Computed values

rutile (TiO2), Re at the Ti position, charge +3, atom: Ti with 6 O at 1.88 to 2.10 Å, 3.7 Å from the defect by r2SCAN ΔSCF (remark: such values missed their lab check, which had only other elements) => ΔE_B(Ti 2p) relative to the perfect crystal -0.07 eV, Ti 2p initial-state CLS vs. defect-free bulk -0.11 eV, ΔE_B(Ti 2p) due to final-state effects (vs. the pristine host) 0.04 eV
m-phase HfO2(010) film between TiN(001) contacts with 3.7 added oxygen atoms per square nanometer, Ti atom (bonded to 1 H at 1.97 Å and 5 N at 2.02 to 2.17 Å; bonded to the added H; 4.1 Å into the electrode from the electrode's other outer plane) at interstitial H (2.7 Å into the electrode from the electrode's outer plane) in a stack by PBEsol ΔSCF on r2SCAN geometries (remark: atoms' shifts narrowly missed their lab check; one small model of the interface) => Ti 2p core-level shift relative to the same atom in the defect-free structure -0.18 eV, initial-state part of the defect-induced Ti 2p BE shift (same atom, with vs. without the defect) -0.20 eV, final-state contribution to the Ti 2p core-level shift relative to the same atom without the defect 0.02 eV
monoclinic HfO2 [P21/c], F on O's site next to Ti on Hf's site, charge +1, on the O site with 3 Hf at 2.04 to 2.14 Å, atom: Ti with 6 O at 1.89 to 2.27 Å and 1 F at 2.14 Å, part of the defect by PBEsol ΔSCF on r2SCAN geometries (remark: such values missed their lab check, which had only other elements) => Ti 2p core-level binding energy shift relative to substitutional Ti on the Hf site in charge state 0 0.38 eV
tetragonal SrTiO3 [I4/mcm, tetragonal], vanadium at the Ti position, charge +1, atom: Ti with 6 O at 1.85 to 2.15 Å, 3.9 Å from the defect by PBEsol ΔSCF on r2SCAN geometries (remark: such values missed their lab check, which had only other elements) => ΔE_B(Ti 2p) relative to the perfect crystal -0.03 eV
TiN(001)/a-SiO2/TiN(001) (+1.7 O/nm²), Ti atom (bonded to 5 N at 1.98 to 2.25 Å and 1 Si at 2.98 Å; 2.2 Å from the defect's centre; in the electrode's outer plane) at an O vacancy (2.0 Å into the amorphous SiO2 from the electrode's outer plane) in a stack by r2SCAN ΔSCF (remark: atoms' shifts narrowly missed their lab check; one small model of the interface) => Ti 2p core-level shift relative to the same atom in the defect-free structure -0.14 eV
m-phase ZrO2(010) film between TiN(001) contacts with 5.5 added oxygen atoms per square nanometer, Ti atom (bonded to 5 N at 1.93 to 2.16 Å and 1 F at 2.45 Å; bonded to the added F; 2.2 Å into the electrode from the electrode's outer plane) at interstitial F (2.4 Å into the electrode from the electrode's outer plane) in a stack by LAK ΔSCF on r2SCAN geometries (remark: atoms' shifts narrowly missed their lab check; one small model of the interface; includes a wider rearrangement of the stack; atoms move off their sites) => Ti 2p core-level shift relative to the same atom in the defect-free structure -0.24 eV